tetragonal Pd3 Rh2 in No. 139 by r²SCAN+rVV10 (remark: doubtful: the cells may be in different spin or electronic states, so their differences needn't come from the stated change) => DOS within ~0.2 eV of EF 1.755 states/eV per atom
tetragonal Ag2 La1 Zn4 in No. 139 by mBEEF => DOS within ~0.2 eV of EF 0.282 states/eV per atom
hexagonal vanadium diselenide (VSe2) in No. 194, at the lattice parameters of VS2 by r²SCAN+D3(BJ)+SOC => DOS within ~0.2 eV of EF 0.190 states/eV per atom, largest atomic spin magnetic moment 0.955 μB, maximum absolute local orbital moment 0.004 μB
monoclinic Cu4 Sc1 Si4 Y3 in No. 12 by r²SCAN => D_calc 5.228 g/cm3, average nearest-neighbor distance 2.554 Å, unit-cell parameter a 16.47 Å, b-axis lattice constant 4.092 Å, lattice constant c 7.077 Å, ∠(a, c) of the conventional cell 115.4 degrees
rhombohedral ordered Ba0.5Ca0.5S in No. 166 by r²SCAN-L => mean atomic volume 27.4 Å^3/atom
orthorhombic Ca1 In4 La1 in No. 44, -3% [100] uniaxial strain by HSE => calculated electronic band gap 0.00 eV
orthorhombic Mn5 Sn1 in No. 65 by GGA-PBEsol => mean atomic volume 12.3 Å^3/atom
ScGaN2 in R-3m by GGA-PBEsol (remark: without LO-TO splitting) => highest-frequency Γ mode without LO–TO splitting 638 cm-1
rhombohedral ordered Ga0.25Al0.75As0.25Sb0.75 in No. 160, +1.5% [1-100] uniaxial strain by PET-OMat-S+D3(BJ) (machine-learned potential) => mean atomic volume 27.6 Å^3/atom
hexagonal calcium telluride (CaTe) in No. 194 by HSE (remark: without LO-TO splitting) => highest-frequency Γ mode without LO–TO splitting 252 cm-1
monoclinic silicon arsenide in No. 12, 6 GPa by HSE06+D3(BJ) => lowest q = 0 optical phonon frequency ν_opt (minus sign if imaginary) 68.93 cm-1
tetragonal Ir1 Pd1 in No. 123 by LDA => DOS within ~0.2 eV of EF 1.250 states/eV per atom, mean magnitude of the group velocity on the Fermi surface 4.018 10⁵ m/s
cubic Si1 Ta3 in No. 221 by MS-B86bl => formation energy from the elements -0.13 eV per atom [measured: Si1 Ta3 (P42/n): formation enthalpy = -154 kJ/mol (298 K)]
rhombohedral Fe1 Hf2 Mn3 in No. 166 by HSE (remark: doubtful; without LO-TO splitting) => highest-frequency Γ mode without LO–TO splitting 338 cm-1
trigonal Bi1 Ga1 O6 S1 in No. 149 by HSE => calculated electronic band gap 3.74 eV
Li2BaSnO4 in I-42m by HSE => lowest q = 0 optical phonon frequency ν_opt (minus sign if imaginary) 131.5 cm-1
rhombohedral Cu3 Pt2 in No. 166 by SevenNet-l3i5 (machine-learned potential) => formation energy from the elements -0.12 eV per atom
rhombohedral ordered InP0.5Sb0.5 in No. 160 by HISS+SOC => mean atomic volume 29.6 Å^3/atom
Ti2VB2 in P4/mbm by LDA => mean atomic volume 10.6 Å^3/atom
HgHfCl6 in R-3 by r²SCAN => lowest q = 0 optical phonon frequency ν_opt (minus sign if imaginary) 41.62 cm-1, ⟨ε∞⟩ 4.094, zero-frequency electronic refractive index (directional average) 2.023, double refraction (ne − no) 0.060
cubic Fe1 Mn1 Nb1 Sn1 in No. 216 by r²SCAN+SOC (remark: doubtful: the gap is so narrow that the bands may be inverted) => hole effective mass (harmonic mean over directions) 0.564 m₀
orthorhombic ordered Mg0.25Cd0.75Se in No. 25 by HSE => calculated lowest direct bandgap 1.948 eV
orthorhombic hafnium monosilicide (HfSi) in No. 63 by LDA => DOS within ~0.2 eV of EF 0.248 states/eV per atom, mean magnitude of the group velocity on the Fermi surface 5.513 10⁵ m/s
AgSeO3 in P21/m, +4.5% biaxial strain in the (001) plane by r²SCAN => calculated lowest direct bandgap 0.916 eV